Calculations on a neutral O vacancy (site 2 of 5) in Ba4Zr3SnO12 [P4/mmm] (40-atom cell, from the pure elements) with MACE-MPA-0 (machine-learned potential) yield a formation energy of 5.31 eV.